At the DFT (r2SCAN) level, Ni migration by the interstitial mechanism in Ti2N (P42/mnm) (remark: not checked against measurements) shows a migration barrier (along [001]) of 0.51 eV, a migration barrier (in all three dimensions) of 2.78 eV and a solution energy at the highest saddle (against bulk Ni) of 3.06 eV.

According to ωB97X-D3(BJ), gaseous HfEt(NMe2)3⁺ (doublet, rearranged, cation of: tris(dimethylamido)(ethyl)hafnium) has a Hirshfeld charge on the Hf atom of 0.71 e and a Hirshfeld spin population on the Hf atom of -0.01.